Computed values

formula & space group & case & experimental value & functional & remark & result \\
\hline
Ti2InN & P63/mmc & at 300 K & - & DFT (r2SCAN) & metallic, and in good metals electrons carry most of the heat; the lattice part leaves out scattering by electrons, so may be too high & Wiedemann–Franz electronic thermal conductivity at 300 K 22 W/m·K; phononic part of the thermal conductivity 19 W/m·K; κL (isotopically pure) 19 W/m·K; lattice thermal conductivity at a grain size of 100 nm 12 W/m·K; thermal diffusivity due to phonons 7.9 mm²/s; CV per unit volume 2.41 MJ/(m³ K); heat-capacity-weighted anharmonic linewidth (% of frequency) 0.74 \\
α-Ta2C & P-3m1 & at 300 K & thermal conductivity 36 W/(m K) (ceramic, 293 K, pressed and sintered) & DFT (r2SCAN) & metallic, and in good metals electrons carry most of the heat; the lattice part leaves out scattering by electrons, so may be too high & Wiedemann–Franz electronic thermal conductivity at 300 K 52 W/m·K; lattice contribution to the thermal conductivity parallel to a 300 W/m·K; lattice thermal conductivity along the b axis 300 W/m·K; κL along c 92 W/m·K \\
hexagonal Fe3Sn & - & at 300 K & - & DFT (r2SCAN) & metallic, and in good metals electrons carry most of the heat; the lattice part leaves out scattering by electrons, so may be too high & κe at 300 K (Wiedemann–Franz, PBEsol) 35 W/m·K; phononic part of the thermal conductivity 2.4 W/m·K; κL (isotopically pure) 2.4 W/m·K; lattice thermal conductivity at a grain size of 100 nm 1.9 W/m·K; thermal diffusivity due to phonons 0.86 mm²/s; CV per unit volume 2.75 MJ/(m³ K); heat-capacity-weighted anharmonic linewidth (% of frequency) 4.7 \\
D022 titanium trialuminide & No. 139 & at 300 K & thermal conductivity 33.5 W/(m K) & DFT (r2SCAN) & metallic, and in good metals electrons carry most of the heat; the lattice part leaves out scattering by electrons, so may be too high & Wiedemann–Franz electronic thermal conductivity at 300 K 77 W/m·K; lattice contribution to the thermal conductivity parallel to a 49 W/m·K; lattice thermal conductivity along the b axis 49 W/m·K; κL along c 21 W/m·K \\
Ta2GaC MAX phase & No. 194 & at 300 K & - & DFT (r2SCAN) & metallic, and in good metals electrons carry most of the heat; the lattice part leaves out scattering by electrons, so may be too high & Wiedemann–Franz electronic thermal conductivity at 300 K 38 W/m·K; phononic part of the thermal conductivity 20 W/m·K; κL (isotopically pure) 20 W/m·K; lattice thermal conductivity at a grain size of 100 nm 12 W/m·K; thermal diffusivity due to phonons 8.1 mm²/s; CV per unit volume 2.44 MJ/(m³ K); heat-capacity-weighted anharmonic linewidth (% of frequency) 0.58 \\
cubic NbRh3 & No. 221 & at 300 K & - & DFT (r2SCAN) & metallic, and in good metals electrons carry most of the heat; the lattice part leaves out scattering by electrons, so may be too high & Wiedemann–Franz electronic thermal conductivity at 300 K 86 W/m·K; phononic part of the thermal conductivity 35 W/m·K; κL (isotopically pure) 35 W/m·K; lattice thermal conductivity at a grain size of 100 nm 23 W/m·K; thermal diffusivity due to phonons 13 mm²/s; CV per unit volume 2.71 MJ/(m³ K); heat-capacity-weighted anharmonic linewidth (% of frequency) 0.28 \\
alpha-titanium & - & at 300 K & thermal conductivity 21.9 W/(m K) (α (hcp), 300 K) & DFT (r2SCAN) & metallic, and in good metals electrons carry most of the heat; the lattice part leaves out scattering by electrons, so may be too high & Wiedemann–Franz electronic thermal conductivity at 300 K 16 W/m·K; phononic part of the thermal conductivity 16 W/m·K; κL (isotopically pure) 16 W/m·K; lattice thermal conductivity at a grain size of 100 nm 13 W/m·K; thermal diffusivity due to phonons 7.0 mm²/s; CV per unit volume 2.23 MJ/(m³ K); heat-capacity-weighted anharmonic linewidth (% of frequency) 1.6 \\
Mo2GaC MAX phase & P63/mmc & at 300 K & - & DFT (r2SCAN) & metallic, and in good metals electrons carry most of the heat; the lattice part leaves out scattering by electrons, so may be too high & Wiedemann–Franz electronic thermal conductivity at 300 K 23 W/m·K; lattice contribution to the thermal conductivity parallel to a 8.7 W/m·K; lattice thermal conductivity along the b axis 8.7 W/m·K; κL along c 8.5 W/m·K \\
FeB-type manganese monoboride & No. 62 & at 300 K & thermal conductivity 7.7 W/(m K) & DFT (r2SCAN) & metallic, and in good metals electrons carry most of the heat; the lattice part leaves out scattering by electrons, so may be too high & κe at 300 K (Wiedemann–Franz, PBEsol) 29 W/m·K; phononic part of the thermal conductivity 77 W/m·K; κL (isotopically pure) 77 W/m·K; lattice thermal conductivity at a grain size of 100 nm 34 W/m·K; thermal diffusivity due to phonons 22 mm²/s; CV per unit volume 3.47 MJ/(m³ K); heat-capacity-weighted anharmonic linewidth (% of frequency) 0.45 \\
niobium gallium carbide MAX phase & No. 194 & at 300 K & - & DFT (r2SCAN) & metallic, and in good metals electrons carry most of the heat; the lattice part leaves out scattering by electrons, so may be too high & Wiedemann–Franz electronic thermal conductivity at 300 K 31 W/m·K; lattice contribution to the thermal conductivity parallel to a 18 W/m·K; lattice thermal conductivity along the b axis 18 W/m·K; κL along c 13 W/m·K \\
β-zirconium monosilicide & No. 63 & at 300 K & ZrSi (phase not stated): thermal conductivity 15.6 W/(m K) (293 K) & DFT (r2SCAN) & metallic, and in good metals electrons carry most of the heat; the lattice part leaves out scattering by electrons, so may be too high & Wiedemann–Franz electronic thermal conductivity at 300 K 55 W/m·K; phononic part of the thermal conductivity 35 W/m·K; κL (isotopically pure) 39 W/m·K; lattice thermal conductivity at a grain size of 100 nm 16 W/m·K; thermal diffusivity due to phonons 17 mm²/s; CV per unit volume 2.06 MJ/(m³ K); heat-capacity-weighted anharmonic linewidth (% of frequency) 0.31 \\
Nb2C & P-3m1 & at 300 K & Nb2C (hcp, P63/mmc): thermal conductivity 17 W/(m K) (296 K) & DFT (r2SCAN) & metallic, and in good metals electrons carry most of the heat; the lattice part leaves out scattering by electrons, so may be too high & Wiedemann–Franz electronic thermal conductivity at 300 K 32 W/m·K; lattice contribution to the thermal conductivity parallel to a 230 W/m·K; lattice thermal conductivity along the b axis 230 W/m·K; κL along c 54 W/m·K \\
hexagonal Hf5Si3 & No. 193 & at 300 K & - & DFT (r2SCAN) & metallic, and in good metals electrons carry most of the heat; the lattice part leaves out scattering by electrons, so may be too high & Wiedemann–Franz electronic thermal conductivity at 300 K 20 W/m·K; phononic part of the thermal conductivity 18 W/m·K; κL (isotopically pure) 19 W/m·K; lattice thermal conductivity at a grain size of 100 nm 8.5 W/m·K; thermal diffusivity due to phonons 8.8 mm²/s; CV per unit volume 2.07 MJ/(m³ K); heat-capacity-weighted anharmonic linewidth (% of frequency) 0.75 \\
monoclinic Pt5Se4 & No. 14 & at 300 K & - & DFT (r2SCAN) & metallic, and in good metals electrons carry most of the heat; the lattice part leaves out scattering by electrons, so may be too high & κe at 300 K (Wiedemann–Franz, PBEsol) 33 W/m·K; grain-interior phonon thermal conductivity parallel to a at 100 nm grain size 6.1 W/m·K; intragranular κ_lat along the b axis (grain size 100 nm) 7.1 W/m·K; intragranular κ_lat along the c axis (grain size 100 nm) 2.2 W/m·K \\
Ti3Al & P63/mmc & at 300 K & - & DFT (r2SCAN) & metallic, and in good metals electrons carry most of the heat; the lattice part leaves out scattering by electrons, so may be too high & Wiedemann–Franz electronic thermal conductivity at 300 K 14 W/m·K; phononic part of the thermal conductivity 17 W/m·K; κL (isotopically pure) 18 W/m·K; lattice thermal conductivity at a grain size of 100 nm 12 W/m·K; thermal diffusivity due to phonons 7.5 mm²/s; CV per unit volume 2.25 MJ/(m³ K); heat-capacity-weighted anharmonic linewidth (% of frequency) 0.61 \\
orthorhombic Mn3Pd5 & No. 65 & at 300 K & - & DFT (r2SCAN) & metallic, and in good metals electrons carry most of the heat; the lattice part leaves out scattering by electrons, so may be too high & κe at 300 K (Wiedemann–Franz, PBEsol) 81 W/m·K; lattice contribution to the thermal conductivity parallel to a 5.5 W/m·K; lattice thermal conductivity along the b axis 5.3 W/m·K; κL along c 5.1 W/m·K \\
HfTiN2 & P4/mmm & at 300 K & - & DFT (r2SCAN) & metallic, and in good metals electrons carry most of the heat; the lattice part leaves out scattering by electrons, so may be too high & Wiedemann–Franz electronic thermal conductivity at 300 K 31 W/m·K; lattice contribution to the thermal conductivity parallel to a 37 W/m·K; lattice thermal conductivity along the b axis 37 W/m·K; κL along c 22 W/m·K \\
tetragonal ditantalum silicide (Ta2Si) & No. 140 & at 300 K & - & DFT (r2SCAN) & metallic, and in good metals electrons carry most of the heat; the lattice part leaves out scattering by electrons, so may be too high & Wiedemann–Franz electronic thermal conductivity at 300 K 21 W/m·K; phononic part of the thermal conductivity 48 W/m·K; κL (isotopically pure) 49 W/m·K; lattice thermal conductivity at a grain size of 100 nm 21 W/m·K; thermal diffusivity due to phonons 21 mm²/s; CV per unit volume 2.31 MJ/(m³ K); heat-capacity-weighted anharmonic linewidth (% of frequency) 0.18 \\
hcp hafnium & - & at 300 K & thermal conductivity 23 W/(m K) (hexagonal) & DFT (r2SCAN) & metallic, and in good metals electrons carry most of the heat; the lattice part leaves out scattering by electrons, so may be too high & Wiedemann–Franz electronic thermal conductivity at 300 K 26 W/m·K; phononic part of the thermal conductivity 18 W/m·K; κL (isotopically pure) 18 W/m·K; lattice thermal conductivity at a grain size of 100 nm 13 W/m·K; thermal diffusivity due to phonons 9.7 mm²/s; CV per unit volume 1.81 MJ/(m³ K); heat-capacity-weighted anharmonic linewidth (% of frequency) 0.67 \\
CrB-type YSi & Cmcm & at 300 K & - & DFT (r2SCAN) & metallic, and in good metals electrons carry most of the heat; the lattice part leaves out scattering by electrons, so may be too high & Wiedemann–Franz electronic thermal conductivity at 300 K 31 W/m·K; phononic part of the thermal conductivity 20 W/m·K; κL (isotopically pure) 20 W/m·K; lattice thermal conductivity at a grain size of 100 nm 9.7 W/m·K; thermal diffusivity due to phonons 11 mm²/s; CV per unit volume 1.74 MJ/(m³ K); heat-capacity-weighted anharmonic linewidth (% of frequency) 0.59 \\
B1 zirconium carbide & - & at 300 K & thermal conductivity 20.5 W/(m K) (cubic) & DFT (r2SCAN) & metallic, and in good metals electrons carry most of the heat; the lattice part leaves out scattering by electrons, so may be too high & Wiedemann–Franz electronic thermal conductivity at 300 K 40 W/m·K; phononic part of the thermal conductivity 58 W/m·K; κL (isotopically pure) 78 W/m·K; lattice thermal conductivity at a grain size of 100 nm 33 W/m·K; thermal diffusivity due to phonons 24 mm²/s; CV per unit volume 2.40 MJ/(m³ K); heat-capacity-weighted anharmonic linewidth (% of frequency) 0.48 \\
CoIn3 & P42/mnm & at 300 K & - & DFT (r2SCAN) & metallic, and in good metals electrons carry most of the heat; the lattice part leaves out scattering by electrons, so may be too high & Wiedemann–Franz electronic thermal conductivity at 300 K 17 W/m·K; phononic part of the thermal conductivity 1.8 W/m·K; κL (isotopically pure) 1.8 W/m·K; lattice thermal conductivity at a grain size of 100 nm 1.3 W/m·K; thermal diffusivity due to phonons 0.94 mm²/s; CV per unit volume 1.95 MJ/(m³ K); heat-capacity-weighted anharmonic linewidth (% of frequency) 2.6 \\
orthorhombic nickel monosilicide (NiSi) & No. 59 & at 300 K & - & DFT (r2SCAN) & metallic, and in good metals electrons carry most of the heat; the lattice part leaves out scattering by electrons, so may be too high & Wiedemann–Franz electronic thermal conductivity at 300 K 76 W/m·K; grain-interior phonon thermal conductivity parallel to a at 100 nm grain size 8.8 W/m·K; intragranular κ_lat along the b axis (grain size 100 nm) 10 W/m·K; intragranular κ_lat along the c axis (grain size 100 nm) 12 W/m·K \\
L10 NiPt & P4/mmm & at 300 K & - & DFT (r2SCAN) & metallic, and in good metals electrons carry most of the heat; the lattice part leaves out scattering by electrons, so may be too high & κe at 300 K (Wiedemann–Franz, PBEsol) 170 W/m·K; phononic part of the thermal conductivity 6.7 W/m·K; κL (isotopically pure) 6.7 W/m·K; lattice thermal conductivity at a grain size of 100 nm 5.1 W/m·K; thermal diffusivity due to phonons 2.2 mm²/s; CV per unit volume 3.00 MJ/(m³ K); heat-capacity-weighted anharmonic linewidth (% of frequency) 2.0 \\